Computed values

[HSE06] BaAu2ThO4 in C2/m, monoclinic: formation energy = -2.2 eV/atom
[r2SCAN+U] cesium ferrate(VI) (Cs2FeO4) in Pnma, orthorhombic: formation energy = -1.4 eV/atom
[r2SCAN+D4] α-tungstic oxide in P4/ncc, tetragonal: formation energy = -2.3 eV/atom [experiment: WO3 (P21/c): formation enthalpy -201.45 kcal/mol, or -2.1839 eV/atom (298 K, yellow form)]
[r2SCAN+U] Rb2CrO3 in Pbcn, orthorhombic: formation energy = -2.0 eV/atom